Calculations on Ca₃F₈Mg (No. 221) with PW91 (remark: doubtful: the cell and its end members may not have kept one structure) yield an E_mix (ref. CaF₂ and MgF₂, both Fm3̄m) of 29.77 meV/atom.
Calculations on CaMg3F8 (Pm-3m) with r2SCAN (remark: doubtful: the cell and its end members may not have kept one structure) yield an E_mix (ref. CaF₂ and MgF₂, both Fm3̄m) of 46.15 meV/atom.
With r2SCAN, we obtain for CaF₄Mg (No. 123) (remark: doubtful) an E_mix (ref. CaF₂ and MgF₂, both Fm3̄m) of 53.50 meV/atom.